DFT results

| compound | case | theory | remark | activation barrier relative to the adsorbed reactant [eV] |
|---|---|---|---|---|
| the reaction Ru(CO)4* → Ru(CO)3* + CO* on Ru/Si-terminated CsCl-type RuSi(110) precovered with 14.4 Si per nm² | 0.97 nm² cell | optB88-vdW//rev-vdW-DF2 | the same calculation in rev-vdW-DF2 missed its lab check on clean surfaces' barriers; an adsorbed state may be short-lived | 0.37 |